DFT results

MS0 predicts that ZrAsS (Immm) has a density of states within about 0.2 eV of the Fermi level of 0.179 states/eV per atom.